Simulation summary

formula	symmetry	theory	computed band gap Eg [eV]
lanthanum indate	P2_1/m, No. 11	HSE06	3.8